Q: What does PBEsol on HSE06 geometries give for the Sc–vacancy complex (Sc_Zr–V_O) in baddeleyite (ZrO2) (S = 1/2 center of charge +2 and roughly C1 symmetry, on the O site coordinated by 3 Zr at 2.09 Å on average)?
A: The summed spin population Σρ(O) is 1.03 electrons, the summed spin population Σρ(Sc) is -0.01 electrons and the summed spin population Σρ(Zr) is -0.02 electrons.

Q: What does r2SCAN on HSE06 geometries give for Os on Ti's site in rutile TiO2 in P42/mnm (charge 0, spin 1, about D2h symmetry)?
A: The summed spin population Σρ(O) is 0.55 electrons, the summed spin population Σρ(Os) is 1.35 electrons and the summed spin population Σρ(Ti) is 0.10 electrons.

Q: What does HSE06 give for interstitial O next to interstitial O in cubic Y2O3 in Ia-3 (charge +1, spin 1/2, about C1 symmetry)?
A: The summed spin population Σρ(O) is 1.01 electrons and the summed spin population Σρ(Y) is -0.01 electrons.

Q: What does r2SCAN on HSE06 geometries give for Y incorporated on the Sn sublattice in tetragonal rutile SnO2 (spin-1/2 center with charge 0, near-Cs symmetry)?
A: The summed spin population Σρ(O) is 1.03 electrons, the summed spin population Σρ(Sn) is -0.03 electrons and the summed spin population Σρ(Y) is -0.01 electrons.

Q: What does r2SCAN on HSE06 geometries give for a Zr monovacancy in zircon-type ZrSiO4 (-1 charge state, S = 1/2, symmetry close to C1) (remark: this charge is never the stable one; the state is in doubt)?
A: The summed spin population Σρ(O) is 1.02 electrons, the summed spin population Σρ(Si) is -0.01 electrons and the summed spin population Σρ(Zr) is -0.01 electrons.

Q: What does HSE06 give for Rh incorporated on the Ti sublattice in tetragonal SrTiO3 in I4/mcm, no. 140 (Q = +1, S = 1, ~C1) (remark: some of the distortion may be the host's own)?
A: The summed spin population Σρ(O) is 0.86 electrons, the summed spin population Σρ(Rh) is 1.15 electrons, the summed spin population Σρ(Sr) is 0.01 electrons and the summed spin population Σρ(Ti) is -0.02 electrons.